Calculated properties

compound; symmetry; system; functional; remark; result
zirconium monosilicide; Cmcm; carbon on the silicon site; PBEsol; not checked against measurements; "formation energy relative to the most stable C site in the extreme Zr-rich limit, where a native defect has zero formation energy 0.00 eV; formation energy relative to the most stable C site in the extreme Si-rich limit, where a native defect has zero formation energy 1.76 eV; relative formation energy of C (most stable site = 0) at chemical potentials midway between the two limits 0.00 eV"
tantalum disilicide; P6_222; carbon on the silicon site; r2SCAN; not checked against measurements; "formation energy relative to the most stable C site in the extreme Ta-rich limit, where a native defect has zero formation energy 0.00 eV; formation energy relative to the most stable C site in the extreme Si-rich limit, where a native defect has zero formation energy 1.93 eV; relative formation energy of C (most stable site = 0) at chemical potentials midway between the two limits 0.00 eV"
pentatitanium trisilicide; P6_3/mcm; interstitial carbon atom; PBEsol; not checked against measurements; "formation energy relative to the most stable C site in the extreme Ti-rich limit, where a native defect has zero formation energy 0.00 eV; formation energy relative to the most stable C site in the extreme Si-rich limit, where a native defect has zero formation energy 0.00 eV; relative formation energy of C (most stable site = 0) at chemical potentials midway between the two limits 0.00 eV"
calcium monosilicide; Cmcm; interstitial carbon atom; PBEsol; not checked against measurements; "formation energy relative to the most stable C site in the extreme Ca-rich limit, where a native defect has zero formation energy 1.27 eV; formation energy relative to the most stable C site in the extreme Si-rich limit, where a native defect has zero formation energy 0.00 eV; relative formation energy of C (most stable site = 0) at chemical potentials midway between the two limits 0.00 eV"